First-principles data

| crystal | symmetry | case | method | remark | isotropic ¹⁴N hyperfine coupling a [MHz] | axial ¹⁴N hyperfine coupling b (A∥ = a + 2b) [MHz] | quadrupole coupling eQVzz/h of ¹⁴N [MHz] | field-gradient asymmetry η | net spin on the atom (in its Voronoi cell) [electrons] | net s spin on the atom (in its PAW sphere) [electrons] |
|---|---|---|---|---|---|---|---|---|---|---|
| wurtzite AlN | P63mc | Ca on Al's site next to Mg on Al's site, charge +1, spin 3/2, about Cs symmetry, nucleus: N with 3 Al at 1.90 to 1.95 Å and 1 Ca at 2.23 Å, 3.76 Å from the atom with the most spin, mean of 2 alike | HSE | a state with opposed spins is lower; the ground state is unsure | 7.56 | 11.8 | 5.26 | 0.01 | 0.749 | 0.018 |